DD-PBE0 on HSE06 geometries gives the V_Zn–Li_Zn pair in wurtzite ZnO (charge -1, spin 1, about C1 symmetry, nucleus: Zn with 4 O at 1.93 to 2.01 Å, 3.97 Å from the atom with the most spin) (remark: the isotropic part lacks core polarization) an isotropic part of the zinc-67 hyperfine coupling of -8.97 MHz and an axial hyperfine parameter b(⁶⁷Zn) (where A∥ = a + 2b) of 1.11 MHz.